compound & method & d(Ru–O) of the new bond in the first product [Å] & Mayer bond order of the new Ru-O bond in the first product & Hirshfeld stockholder charge on the first product's ruthenium atom [e] & distance between the newly bonded H and C atoms in the second product [Å] & BO_Mayer(H–C) of the new bond in product 2 \\
\hline
gas-phase protolysis Ru(CH3)Cp(CO)2 + CH3OH → Ru(CH3O)(CH3)(CO)2 + CpH & ωB97X-D3(BJ) & 1.88 & 0.66 & 0.44 & 1.11 & 0.92 \\